{"compound": "zircon (ZrSiO4)", "system": "Ba replacing Si, under the most favourable growth conditions for the dopant, Δμ_Ba = -5.82 eV and Δμ_Si = -7.11 eV relative to the elemental phases", "method": "r²SCAN with HSE06 band edges + a polaron self-interaction correction", "remark": "not converged with the cell's size; not checked against measurements", "formation energy with Fermi level at valence band top (charge -1) [eV]": 11.02}
{"compound": "monoclinic zirconia", "space_group": "P2_1/c", "system": "Mg replacing Zr next to Si replacing Zr, charge -1, spin 1/2, about C1 symmetry, nucleus: O with 3 Zr at 2.06 to 2.18 Å, 2.51 Å from the atom with the most spin", "method": "HSE06", "remark": "this charge is never the stable one", "isotropic ¹⁷O hyperfine coupling a [MHz]": -17.1, "axial ¹⁷O hyperfine coupling b (A∥ = a + 2b) [MHz]": -14.2, "net spin on the atom (in its Voronoi cell) [electrons]": 0.081, "net s spin on the atom (in its PAW sphere) [electrons]": 0.003, "net p spin on the atom (in its PAW sphere) [electrons]": 0.072}
{"compound": "H at the Σ7 (321)[-111] symmetric tilt grain boundary in bcc W", "system": "most stable interstitial site, one solute atom per 0.94 nm²", "method": "r2SCAN", "remark": "this method missed its lab check", "segregation energy from an interstitial site in bulk W (negative if bound) [eV]": -1.01}
{"compound": "bare α-Al2O3(0001)", "system": "reaction SiH2(NEt2)2 → SiH2(NEt2)* + NEt2* (dissociative adsorption), cell area 1.37 nm²", "method": "r²SCAN+rVV10", "remark": "the saddle may be that of another motion", "change in the cell's outward dipole (at the transition state, from the surface before the step) [e Å]": -0.25}
{"compound": "amorphous SiO2 slab bearing 4.1 OH per square nanometer of surface", "system": "band of the antisymmetric C-H stretch of CH3 bonded to O (6 modes per cell) at the reacting site before the step O-H* + O-Hf(OMe)3* → (O)2Hf(OMe)2* + MeOH (earlier: Hf(OMe)4 monomer binds at O-H and loses OMe as MeOH), 1.5 nm² surface cell", "method": "PBEsol", "remark": "not checked against measurements; one small patch, and a learned potential made the glass; rough, from few k-points", "infrared intensity (per cell, summed over both in-plane directions) [km/mol]": 150}
{"compound": "hydroxyl-covered anatase TiO2(001) with a terminal OH density of 4.7 × 10¹⁴ cm⁻²", "system": "C atom (bonded to 3 H and C; C-C 1.48 Å) of intact adsorbed acetylacetone (enol), θ = 0.78 nm⁻²", "method": "r²SCAN ΔSCF on r²SCAN+rVV10 geometries", "remark": "the real surface's full reconstruction is left out", "core-level C 1s binding energy (from the vacuum level of the adsorbate-free surface, calibrated to one measured line) [eV]": 291.18}
{"compound": "cubic AlMo3", "space_group": "Pm-3n", "system": "Sb diffusion by exchange with a vacancy, initial configuration Sb on Mo site plus V(Mo), ground-state pair has Sb shifted to the Al site", "method": "PBEsol on r²SCAN geometries", "remark": "not checked against measurements; the host rearranges differently round the pair and the lone vacancy", "solute-vacancy binding energy (positive if they attract) [eV]": 1.74}
{"compound": "binding of C2H2O4 to [TeO(OH)2(H2O)2] in water to give [Te(C2HO4)(OH)3(H2O)2]", "system": "ligand, in any protonation state: oxalate", "method": "ωB97M-V/SMD//B3LYP-D4 with 12 explicit outer waters", "remark": "not checked against measurements, and ωB97M-V/SMD's mean absolute error on binding constants is 2.5 log units", "log10 of the equilibrium constant at 25 °C": 1.8, "standard Gibbs energy of reaction at 25 °C [kJ/mol]": -10.1}